DFT results

Q: What does ωB97M-V//ωB97X-D3(BJ) give for gaseous Ir(hfac)(CO)2 (name: dicarbonyl(hexafluoroacetylacetonato)iridium)?
A: The proportion of Ir 5d character in the vertically ionised molecular orbital is 78 %, the proportion of Ir 6s character in the vertically ionised molecular orbital is 19 % and the √⟨r²⟩ of the orbital emptied upon vertical ionization is 1.2 Å.

Q: What does ωB97M-V//ωB97X-D3(BJ) give for gaseous IrMe3 (name: trimethyliridium)?
A: The proportion of Ir 5d character in the vertically ionised molecular orbital is 83 %, the proportion of Ir 6s character in the vertically ionised molecular orbital is 10 % and the √⟨r²⟩ of the orbital emptied upon vertical ionization is 1.3 Å.

Q: What does ωB97M-V//ωB97X-D3(BJ) give for gaseous IrOF2 (name: difluorooxoiridium)?
A: The proportion of Ir 5d character in the vertically ionised molecular orbital is 55 %, the proportion of O 2p character in the vertically ionised molecular orbital is 38 %, the proportion of F 2p character in the vertically ionised molecular orbital is 6 % and the √⟨r²⟩ of the orbital emptied upon vertical ionization is 1.3 Å.